Calculated properties

Crystal, Space group, System, Theory, Result
GdCuSn, "P63mc, no. 186", 155Gd Mössbauer effect, DFT-r2SCAN, Gd IS (vs. SmPd3 source) 0.48 mm/s; Gd Mössbauer quadrupole coupling constant e²qQ -1.33 mm/s; main component Vzz of the EFG tensor at Gd -3.01 ×10²¹ V/m²; asymmetry parameter η of the Gd EFG tensor 0.00
GdHg, Pm-3m, 155Gd Mössbauer spectrum, DFT-r2SCAN, Gd IS (vs. SmPd3 source) 0.36 mm/s; Gd Mössbauer quadrupole coupling constant e²qQ 0.00 mm/s
Gd2RuGa6, "Fm-3m, no. 225", 155Gd Mössbauer effect, DFT-r2SCAN, Gd IS (vs. SmPd3 source) 0.64 mm/s; Gd Mössbauer quadrupole coupling constant e²qQ -0.06 mm/s; main component Vzz of the EFG tensor at Gd -0.134 ×10²¹ V/m²; asymmetry parameter η of the Gd EFG tensor 0.00
NaGdPd2F8, "I422, no. 97", 155Gd Mössbauer effect, DFT-r2SCAN, Gd IS (vs. SmPd3 source) 0.63 mm/s; Gd Mössbauer quadrupole coupling constant e²qQ 5.50 mm/s; main component Vzz of the EFG tensor at Gd 12.5 ×10²¹ V/m²; asymmetry parameter η of the Gd EFG tensor 0.00
Gd2Co2Al, Immm, 155Gd Mössbauer spectrum, DFT-r2SCAN, Gd IS (vs. SmPd3 source) 0.14 mm/s; Gd Mössbauer quadrupole coupling constant e²qQ -5.45 mm/s; main component Vzz of the EFG tensor at Gd -12.4 ×10²¹ V/m²; asymmetry parameter η of the Gd EFG tensor 0.79
GdVF6, "Fm-3m, no. 225", 155Gd Mössbauer effect, DFT-r2SCAN, Gd IS (vs. SmPd3 source) 0.61 mm/s; Gd Mössbauer quadrupole coupling constant e²qQ 0.16 mm/s; main component Vzz of the EFG tensor at Gd 0.36 ×10²¹ V/m²; asymmetry parameter η of the Gd EFG tensor 0.00
GdScSb, P4/nmm, 155Gd Mössbauer spectrum, r2SCAN+rVV10, Gd IS (vs. SmPd3 source) 0.52 mm/s; asymmetry parameter η of the Gd EFG tensor 0.00
CsGdAuTe3, "Cmcm, no. 63", 155Gd Mössbauer effect, r2SCAN+rVV10, Gd IS (vs. SmPd3 source) 0.55 mm/s; Gd Mössbauer quadrupole coupling constant e²qQ -2.72 mm/s; main component Vzz of the EFG tensor at Gd -6.19 ×10²¹ V/m²; asymmetry parameter η of the Gd EFG tensor 0.70
RbGdZnSe3, Cmcm, 155Gd Mössbauer spectrum, r2SCAN+rVV10, Gd IS (vs. SmPd3 source) 0.52 mm/s; Gd Mössbauer quadrupole coupling constant e²qQ 2.87 mm/s; main component Vzz of the EFG tensor at Gd 6.53 ×10²¹ V/m²; asymmetry parameter η of the Gd EFG tensor 0.23
CaGdCuSe2S, "Cmcm, no. 63", 155Gd Mössbauer effect, DFT-r2SCAN, Gd IS (vs. SmPd3 source) 0.55 mm/s; Gd Mössbauer quadrupole coupling constant e²qQ 0.72 mm/s; main component Vzz of the EFG tensor at Gd 1.64 ×10²¹ V/m²; asymmetry parameter η of the Gd EFG tensor 0.10
GdCo9Si4, "I4/mcm, no. 140", 155Gd Mössbauer effect, DFT-r2SCAN, Gd IS (vs. SmPd3 source) 0.56 mm/s; Gd Mössbauer quadrupole coupling constant e²qQ 2.37 mm/s; main component Vzz of the EFG tensor at Gd 5.38 ×10²¹ V/m²; asymmetry parameter η of the Gd EFG tensor 0.00
GdCu2Si2, "I4/mmm, no. 139", 155Gd Mössbauer effect, DFT-r2SCAN, Gd IS (vs. SmPd3 source) 0.59 mm/s; Gd Mössbauer quadrupole coupling constant e²qQ 1.31 mm/s; main component Vzz of the EFG tensor at Gd 2.97 ×10²¹ V/m²; asymmetry parameter η of the Gd EFG tensor 0.00
KGdSiTe4, "P21, no. 4", 155Gd Mössbauer effect, r2SCAN+rVV10, Gd IS (vs. SmPd3 source) 0.59 mm/s; Gd Mössbauer quadrupole coupling constant e²qQ -2.65 mm/s; main component Vzz of the EFG tensor at Gd -6.02 ×10²¹ V/m²; asymmetry parameter η of the Gd EFG tensor 0.40
GdPoAt, "Pmmn, no. 59", 155Gd Mössbauer effect, r2SCAN+rVV10, Gd IS (vs. SmPd3 source) 0.54 mm/s; Gd Mössbauer quadrupole coupling constant e²qQ 1.80 mm/s; main component Vzz of the EFG tensor at Gd 4.08 ×10²¹ V/m²; asymmetry parameter η of the Gd EFG tensor 0.22
Cs3GdO3, "C2/m, no. 12", 155Gd Mössbauer effect, r2SCAN+rVV10, Gd IS (vs. SmPd3 source) 0.37 mm/s; Gd Mössbauer quadrupole coupling constant e²qQ 11.40 mm/s; main component Vzz of the EFG tensor at Gd 25.9 ×10²¹ V/m²; asymmetry parameter η of the Gd EFG tensor 0.46
GdTe3, "Cmcm, no. 63", 155Gd Mössbauer effect, r2SCAN+rVV10, Gd IS (vs. SmPd3 source) 0.65 mm/s; Gd Mössbauer quadrupole coupling constant e²qQ 0.16 mm/s; main component Vzz of the EFG tensor at Gd 0.36 ×10²¹ V/m²; asymmetry parameter η of the Gd EFG tensor 0.43
CsGdW2O8, "P-3m1, no. 164", 155Gd Mössbauer effect, DFT-r2SCAN, Gd IS (vs. SmPd3 source) 0.53 mm/s; Gd Mössbauer quadrupole coupling constant e²qQ -3.20 mm/s; main component Vzz of the EFG tensor at Gd -7.28 ×10²¹ V/m²; asymmetry parameter η of the Gd EFG tensor 0.00
Gd2MgTiO6, P21/c, 155Gd Mössbauer spectrum, DFT-r2SCAN, Gd IS (vs. SmPd3 source) 0.54 mm/s; Gd Mössbauer quadrupole coupling constant e²qQ -6.41 mm/s; main component Vzz of the EFG tensor at Gd -14.6 ×10²¹ V/m²; asymmetry parameter η of the Gd EFG tensor 0.28
GdMgPt, "P-62m, no. 189", 155Gd Mössbauer effect, DFT-r2SCAN, Gd IS (vs. SmPd3 source) 0.19 mm/s; Gd Mössbauer quadrupole coupling constant e²qQ 1.89 mm/s; main component Vzz of the EFG tensor at Gd 4.28 ×10²¹ V/m²; asymmetry parameter η of the Gd EFG tensor 0.38
GdYO2S, P3m1, 155Gd Mössbauer spectrum, DFT-r2SCAN, Gd IS (vs. SmPd3 source) 0.50 mm/s; Gd Mössbauer quadrupole coupling constant e²qQ 0.69 mm/s; main component Vzz of the EFG tensor at Gd 1.56 ×10²¹ V/m²; asymmetry parameter η of the Gd EFG tensor 0.01
CsLiGd2O4, "Cmcm, no. 63", 155Gd Mössbauer effect, DFT-r2SCAN, Gd IS (vs. SmPd3 source) 0.48 mm/s; Gd Mössbauer quadrupole coupling constant e²qQ 3.62 mm/s; main component Vzz of the EFG tensor at Gd 8.22 ×10²¹ V/m²; asymmetry parameter η of the Gd EFG tensor 0.50
Ba2GdRuO6, "Fm-3m, no. 225", 155Gd Mössbauer effect, DFT-r2SCAN, Gd IS (vs. SmPd3 source) 0.46 mm/s; Gd Mössbauer quadrupole coupling constant e²qQ -0.08 mm/s; main component Vzz of the EFG tensor at Gd -0.187 ×10²¹ V/m²; asymmetry parameter η of the Gd EFG tensor 0.00
GdCrO4, "I4122, no. 98", 155Gd Mössbauer effect, DFT-r2SCAN, Gd IS (vs. SmPd3 source) 0.58 mm/s; Gd Mössbauer quadrupole coupling constant e²qQ -1.51 mm/s; main component Vzz of the EFG tensor at Gd -3.44 ×10²¹ V/m²; asymmetry parameter η of the Gd EFG tensor 0.96
LaGdO3, "Pnma, no. 62", 155Gd Mössbauer effect, DFT-r2SCAN, Gd IS (vs. SmPd3 source) 0.45 mm/s; Gd Mössbauer quadrupole coupling constant e²qQ 4.00 mm/s; main component Vzz of the EFG tensor at Gd 9.09 ×10²¹ V/m²; asymmetry parameter η of the Gd EFG tensor 0.63
Ba2GdInSe5, Cmc21, 155Gd Mössbauer spectrum, r2SCAN+rVV10, Gd IS (vs. SmPd3 source) 0.50 mm/s; Gd Mössbauer quadrupole coupling constant e²qQ 1.50 mm/s; main component Vzz of the EFG tensor at Gd 3.42 ×10²¹ V/m²; asymmetry parameter η of the Gd EFG tensor 0.76
Gd2Ir2Cu, "Immm, no. 71", 155Gd Mössbauer effect, DFT-r2SCAN, Gd IS (vs. SmPd3 source) 0.13 mm/s; Gd Mössbauer quadrupole coupling constant e²qQ -5.86 mm/s; main component Vzz of the EFG tensor at Gd -13.3 ×10²¹ V/m²; asymmetry parameter η of the Gd EFG tensor 0.86
Gd3AlO, "Pm-3m, no. 221", 155Gd Mössbauer effect, DFT-r2SCAN, Gd IS (vs. SmPd3 source) 0.41 mm/s; Gd Mössbauer quadrupole coupling constant e²qQ -4.71 mm/s; main component Vzz of the EFG tensor at Gd -10.7 ×10²¹ V/m²; asymmetry parameter η of the Gd EFG tensor 0.14
Rb2GdYTe4, P-3m1, 155Gd Mössbauer spectrum, r2SCAN+rVV10, Gd IS (vs. SmPd3 source) 0.54 mm/s; Gd Mössbauer quadrupole coupling constant e²qQ 0.21 mm/s; main component Vzz of the EFG tensor at Gd 0.48 ×10²¹ V/m²; asymmetry parameter η of the Gd EFG tensor 0.09
GdTcRhSi2, "I-4m2, no. 119", 155Gd Mössbauer effect, DFT-r2SCAN, Gd IS (vs. SmPd3 source) 0.47 mm/s; Gd Mössbauer quadrupole coupling constant e²qQ -7.60 mm/s; main component Vzz of the EFG tensor at Gd -17.3 ×10²¹ V/m²; asymmetry parameter η of the Gd EFG tensor 0.00
GdGa3(BO3)4, R32, 155Gd Mössbauer spectrum, DFT-r2SCAN, Gd IS (vs. SmPd3 source) 0.55 mm/s; Gd Mössbauer quadrupole coupling constant e²qQ -4.42 mm/s; main component Vzz of the EFG tensor at Gd -10.0 ×10²¹ V/m²; asymmetry parameter η of the Gd EFG tensor 0.00
Gd3CmZr4O14, R-3m, 155Gd Mössbauer spectrum, DFT-r2SCAN, Gd IS (vs. SmPd3 source) 0.63 mm/s; Gd Mössbauer quadrupole coupling constant e²qQ -9.21 mm/s; main component Vzz of the EFG tensor at Gd -20.9 ×10²¹ V/m²; asymmetry parameter η of the Gd EFG tensor 0.04
GdYCBr2, P3m1, 155Gd Mössbauer spectrum, r2SCAN+rVV10, Gd IS (vs. SmPd3 source) 0.43 mm/s; Gd Mössbauer quadrupole coupling constant e²qQ 0.33 mm/s; main component Vzz of the EFG tensor at Gd 0.76 ×10²¹ V/m²; asymmetry parameter η of the Gd EFG tensor 0.00